Computed values

r²SCAN+rVV10 run on Ag2ZnGeS4 [I-42m, #121], (110) slab finished: surface formation energy = 0.60 J/m^2
r²SCAN+rVV10 run on LiNbO3-type ZnGeO3 finished: compression modulus = 232 GPa
DFT-r2SCAN run on Mn2CoGe3 [Cmmm, #65] finished: volume = 14.8 A^3/atom
PBE0 run on SrCu2O2 [I4_1/amd, #141] finished: calculated E_gap = 3.91 eV [experiment: band gap = 3.2 eV (p-type)]
r²SCAN+rVV10 run on Ca2PbO4 [Pbam, #55] finished: ρ_calc = 6.11 g/cm^3, energy relative to competing phases = -46 meV/atom, cohesive energy per atom = 5.13 eV/atom
DFT-r2SCAN run on Y5Au2 [C2/c, #15], (11-3) slab finished: work function φ = 3.21 eV
phonons alone in r²SCAN, at 300 K run on Hf2Nb2C3 [R-3m, #166] finished: electron MFP at 300 K from r²SCAN = 10.1 nm
DFT-r2SCAN run on Ag2CdSnTe4 [I-4] finished: ρ_calc = 5.85 g/cm^3, energy relative to competing phases = -9 meV/atom, cohesive energy per atom = 2.67 eV/atom
r²SCAN, from the optical spectrum run on Y2Mn5Co12 [R3m, #160], wavelength: 633, thickness: 10 finished: plasma frequency ωp of the free electrons = 3.30 eV
AMSET without the carriers' screening of phonons (r²SCAN's bands fitted to HSE06's, with spin-orbit coupling) run on TlBrF [P4/mbm], temperature: 900, bands: hse06, carriers: holes, doping: 19 finished: hole mobility at 900 K (AMSET) = 1 cm²/(V s), AMSET hole mobility along the second-best axis at 900 K = 1 cm²/(V s), ratio of POP to total scattering rate for holes in the pristine crystal at T = 900 K = 94 %, polar optical phonon scattering rate of holes in the pure crystal at 900 K = 1802.3 per ps, hole drift mobility μ computed using AMSET at a carrier density of 10¹⁹ cm⁻³ and 900 K = 1 cm²/(V s), AMSET electrical conductivity at 900 K for a hole concentration of 10¹⁹ cm⁻³ = 1 S/cm
DFT-r2SCAN run on Zr2Ni2Cu [Immm, #71], (103) slab, without spin polarization finished: surface formation energy = 2.01 J/m^2
r²SCAN's bands fitted to HSE06's (with spin-orbit coupling) run on CdGaSbS [Pmn2_1, #31], temperature: 300, bands: hse06, carriers: holes, doping: 19 finished: band-gap energy of the bands employed, from HSE06 with spin-orbit coupling (SOC) = 0.98 eV
DFT-r2SCAN run on Lu2ZrO5 [Cmcm, #63] finished: magnetic moment = 0.00 Bohr magnetons per atom
r²SCAN+rVV10 run on Cd4GeSe6 [Cc, #9] finished: modulus of elasticity in shear = 18 GPa, Young's modulus of elasticity = 46 GPa
AMSET without the carriers' screening of phonons (r²SCAN's bands fitted to HSE06's, with spin-orbit coupling) run on Al2SbP [I-42d, #122] finished: hole mobility at 900 K (AMSET) = 27 cm²/(V s), p-type PF_max (AMSET, 900 K) = 39.7 μW/(cm K²), S (AMSET, p = 10¹⁹ cm⁻³, T = 900 K) = 491 uV/K, ZT_max (p-type, T = 900 K, κph assumed) = 1.53, AMSET hole mobility along the second-best axis at 900 K = 25 cm²/(V s), polar optical phonon scattering rate of holes in the pure crystal at 900 K = 68.2 per ps
DFT-r2SCAN run on WMo3 [Fm-3m], (211) surface finished: work function φ = 4.08 eV